First-principles data

crystal & case & method & remark & E$_B$(W 4f7/2) (E$_F$ = 0, calibrated to one experimental line) [eV] & W 4f7/2 core-level shift with respect to the substrate line [eV] \\
\hline
clean W(110) & surface W atom (bonded to H and 10 W, and to C of the adsorbate; level with the adsorbate-free surface's top heavy atom) beside intact adsorbed (benzene)(1,3-cyclohexadiene)ruthenium, coverage = 0.88/nm2 & RPBE ΔSCF on r2SCAN+rVV10 geometries & its lab check passed, but had no case like this; partly dissociated, with a bond stretched by over 18% & 31.12 & -0.27 \\